Compound, System, Functional, Remark, "Energy of the transition state less that on the clean surface, both relative to the gas [eV]"
the reaction SiH3N(CH3)2* → SiH2N(CH3)2* + H* on Ru/Si-terminated CsCl-type RuSi(110) precovered with 12.3 F per nm², 0.97 nm² cell, r²SCAN+rVV10//rev-vdW-DF2, the same calculation in rev-vdW-DF2 missed its lab check on clean surfaces' barriers; the layer has a lower arrangement that the search missed; the surface itself rearranges; counts from the reactant's rearranged layer; may include a further rebuilding of the surface, 1.14
HCOOH* to HCO* + OH* conversion on an acac-precovered Ir(111) surface (1.9 acac per nm²), "1.61 nm² cell, acac: acetylacetonate", rev-vdW-DF2, this method missed its lab check on clean surfaces' barriers; the clean surface's cell may differ in width, -0.10
reaction Rh(C2H4)2(Cp)* → Rh(C2H4)2* + (Cp)* on Rh(111) precovered with 3.8 NH per nm², periodic surface cell of 1.57 square nanometres, rev-vdW-DF2, "this method missed its lab check on clean surfaces' barriers; the clean surface's value is doubtful; only an estimate, as no saddle converged", 0.93
the reaction Ni(PF3)* → Ni* + PF3* on Ni-terminated δ-Ni2Si(100) (axes b < a < c) precovered with 15.3 Si per nm², 1.05 nm² cell, r²SCAN+rVV10//rev-vdW-DF2, the same calculation in rev-vdW-DF2 missed its lab check on clean surfaces' barriers; it binds differently on the clean surface; the clean surface's value is doubtful, 0.52
reaction Ru(Me-amd)2(CO)2* + O* → Ru(Me-amd)(CO)2* + CH3NC(CH3)(O)NCH3* on Ru(10-15) precovered with 5.9 O per nm², "1.69 nm² cell, Me-amd: N,N'-dimethylacetamidinate", r²SCAN+rVV10//rev-vdW-DF2, "the same calculation in rev-vdW-DF2 missed its lab check on clean surfaces' barriers; the layer rearranges into a higher form than its reference, and a lower one may exist; the search may have missed a lower arrangement of the layer; the path's real top is probably higher; only an estimate, as no saddle converged; it binds differently on the clean surface; the clean surface's cell may differ in width; the clean surface's value is doubtful", 1.18
reaction AlH(CH3)2* → Al(CH3)2* + H* on Al-terminated RuAl(100) precovered with 11.2 CO per nm², periodic surface cell of 1.07 square nanometres, r²SCAN+rVV10//rev-vdW-DF2, "the same calculation in rev-vdW-DF2 missed its lab check on clean surfaces' barriers; the surface itself rearranges; the layer rearranges into a higher form than its reference, and a lower one may exist; it binds differently on the clean surface", 1.63
the reaction TiCpCl3* → Ti(cyclo[CCHCHCHCH])Cl3* + H* on Al-terminated Al3Ti(110) precovered with 8.6 Cl per nm², 1.4 nm² cell, r²SCAN+rVV10//rev-vdW-DF2, "the same calculation in rev-vdW-DF2 missed its lab check on clean surfaces' barriers; the surface itself rearranges; the layer rearranges into a higher form than its reference, and a lower one may exist; may include a further rebuilding of the surface; the layer is metastable; it binds differently on the clean surface", 1.63
reaction Co(tmeda)Cl2* + Si* → Co(tmeda)Cl* + SiCl* on Si-terminated CoSi2(111) precovered with 16.1 Si per nm², "1.49 nm² cell, tmeda: tetramethylethylenediamine", rev-vdW-DF2, "this method missed its lab check on clean surfaces' barriers; the barrier may be too low, as DFT didn't follow the whole path; the clean surface was searched harder than the layer; only an estimate, as no saddle converged; a reactant or product has no intact minimum; it binds differently on the clean surface", 1.39
reaction Rh(CH2CHCH2)(CO)2* → Rh(CH2CHCH2)(CO)* + CO* on Si-terminated MnP-type RhSi(011) (axes b < a < c) precovered with 20.2 Rh per nm², periodic surface cell of 1.58 square nanometres, r²SCAN+rVV10//rev-vdW-DF2, the same calculation in rev-vdW-DF2 missed its lab check on clean surfaces' barriers; the surface itself rearranges; the clean surface's value is doubtful; it binds differently on the clean surface, -2.44
the reaction SiH2Cl2* → SiHCl2* + H* on Si-terminated NbSi2(10-12) precovered with 7.8 CH3O per nm², 1.53 nm² cell, r²SCAN+rVV10//rev-vdW-DF2, "the same calculation in rev-vdW-DF2 missed its lab check on clean surfaces' barriers; the saddle has no imaginary mode on a rigid slab; the surface itself rearranges; the layer rearranges into a higher form than its reference, and a lower one may exist; it binds differently on the clean surface", 2.12
cleavage of adsorbed HI into coadsorbed H and I on an Mo(321) surface with a preexisting I coverage of 6.3 nm⁻², periodic surface cell of 1.11 square nanometres, RPBE//rev-vdW-DF2, the clean surface's value is doubtful, 0.68
SiH3N(CH3)2(ads) → N(CH3)2(ads) + SiH3(ads) on Si-terminated MoSi2(112) (tetragonal phase) precovered with 8.1×10¹⁴ Cl atoms/cm², periodic surface cell of 1.24 square nanometres, r²SCAN+rVV10//rev-vdW-DF2, "the same calculation in rev-vdW-DF2 missed its lab check on clean surfaces' barriers; the layer has a lower arrangement that the search missed; the surface itself rearranges; the layer rearranges into a higher form than its reference, and a lower one may exist; may include a further rebuilding of the surface; it binds differently on the clean surface", 3.80
the reaction SiH3CH3* → CH3* + SiH3* on Si-terminated PtSi(011) (axes b < a < c) precovered with 3.8 CH3 per nm², 1.58 nm² cell, r²SCAN+rVV10//rev-vdW-DF2, the same calculation in rev-vdW-DF2 missed its lab check on clean surfaces' barriers; it binds differently on the clean surface, 0.07
reaction Ni(CH2CHCH2)(Cp)* → Ni(cyclo[CCHCHCHCH])(CH2CHCH2)* + H* on Al/Ni-terminated NiAl(110) precovered with 22.4 Ni per nm², periodic surface cell of 0.94 square nanometres, r²SCAN+rVV10//rev-vdW-DF2, "the same calculation in rev-vdW-DF2 missed its lab check on clean surfaces' barriers; the barrier may be too high, as the path starts above the reactants' lowest state; may include the slab's own magnetism; only an estimate, as no saddle converged; it binds differently on the clean surface", -2.51
reaction TiCl4* → TiCl3* + Cl* on Al-terminated γ-TiAl(110) precovered with 8.8 Cl per nm², periodic surface cell of 1.37 square nanometres, r²SCAN+rVV10//rev-vdW-DF2, "the same calculation in rev-vdW-DF2 missed its lab check on clean surfaces' barriers; the layer has a lower arrangement that the search missed; the surface itself rearranges; the energy of spin polarization is rev-vdW-DF2's; the layer rearranges into a higher form than its reference, and a lower one may exist; the search may have missed a lower arrangement of the layer; may include a further rebuilding of the surface; the layer is metastable; only an estimate, as no saddle converged; the slab's lower magnetic state isn't used; it binds differently on the clean surface", 3.87
Si2H6* → 2 SiH3* at the Ni/Si-terminated NiSi(111) surface covered beforehand by 1.7 CH2CHCH2 per square nanometre, periodic surface cell of 1.16 square nanometres, r²SCAN+rVV10//rev-vdW-DF2, the same calculation in rev-vdW-DF2 missed its lab check on clean surfaces' barriers; the saddle has no imaginary mode on a rigid slab; the surface itself rearranges; an earlier saddle may be higher; it binds differently on the clean surface, -0.39